When monoclinic Fe2 Ni1 Pt1 (P2/m) is calculated with PBE, the formation energy is -0.08 eV per atom.
We ran PBEsol on ScCu2GaO4 (C2/m) and found that its formation energy is -1.89 eV per atom.
When tetragonal Hf1 O6 Pb2 Ti1 (P4/mmm) is calculated with SevenNet-l3i5 (machine-learned potential), the formation energy is -2.41 eV per atom.
When rhombohedral As4 Ga5 P2 Sb1 (R3) is calculated with MACE-MPA-0 (machine-learned potential), the formation energy is -0.24 eV per atom.
We ran PBE on rock-salt potassium chloride (Fm-3m) and found that its formation energy is -2.03 eV per atom. Experiment gives it a formation enthalpy of -436.75 kJ/mol, or -2.2633 eV/atom (298.15 K).
When cubic C3 N1 V4 (Pm-3m) is calculated with PBEsol, the formation energy is -0.65 eV per atom.
We ran MACE-MPA-0 (machine-learned potential) on monoclinic Hf1 Mo1 Se2 Te2 (P2/m) and found that its formation energy is -0.63 eV per atom.
When WGeSi (I4mm) is calculated with PBE, the formation energy is -0.10 eV per atom.